[GGA-PBE] CrB-type VB (001) surface [Cmcm], 5.9-Å-thick slab: γ_surf = 3.90 J m-2